Computed values

Co3N (space group P6322) / r2SCAN+DMFT at 600 K with a fixed double counting, paramagnetic, with an assumed rate for phonons / electrical resistivity at 600 K from dynamical mean-field theory: 78 μΩ·cm / paramagnetic-state thermoelectric power at 600 K from dynamical mean-field theory: 1 μV/K
Mg2InSbN4 (space group Pc) / G0W0 with spin-orbit coupling / calculated bandgap energy: 2.62 eV
In3Rh4Tb2 (space group Cmce) / r²SCAN / bulk resistivity at room temperature: 69.7 μΩ·cm
CrMn2SbO6 (space group R3) / r2SCAN+U / volumetric mass density: 5.55 g/cm3 / formation energy ΔE_cp relative to the most competing phases: -2 meV per atom
AlNdBaO4 (space group I4mm) / at 0 K, r2SCAN / max. clamped EO coefficient r_ij: 10.96 pm/V / max. n³r^S/ε (ε parallel to the field): 2.81 pm/V / n³r^S in the optimum orientation: 96.0 pm/V
Gd6TeO12 (space group R-3) / r²SCAN / MFP below which phonons contribute 50% of κ_lat at 300 K (r²SCAN, BTE): 67.1 nm / r2SCAN BTE 4ph share of heat-carrying phonon scattering at T = 300 K: 5.0 %
Ca4TeS3 (space group Pm-3m), (210) face / r²SCAN / specific surface energy: 0.61 J/m^2
GaPbBi (space group I4mm) / PBEsol / electron-phonon resistivity ρ_e-ph at 300 K in the lowest-resistivity direction (SOC included): 42.66 μΩ·cm / anisotropy of the resistivity tensor (largest/smallest eigenvalue) with spin-orbit effects: 1.70 / phonon-limited resistivity at 77 K from the Ziman formula, including spin-orbit coupling: 12.09 μΩ·cm / relative temperature coefficient of the electron-phonon resistivity, d(ln ρ)/dT, at 300 K with spin-orbit coupling (SOC): 0.336 % per K / Drude relaxation time at 300 K with spin-orbit coupling: 1.7 fs / Drude plasma frequency ω_p from PBEsol with SOC: 7.52 eV
NbCsS5 (space group P2_1/c), (10-1) face / r²SCAN (remark: perhaps lowered by a distortion) / specific surface energy: 0.14 J/m^2
AuZr2 (space group C2/m) / r²SCAN / magnetic moment: 0.00 μ_B/atom
Ti3GeN (space group Cmcm) / anisotropic Eliashberg theory in r2SCAN / T_c (anisotropic Eliashberg, r2SCAN, any SOC correction included): 0.1 K
Sb8S3 (space group P2_1/m) / rev-vdW-DF2 / V/N: 28.2 Å3/atom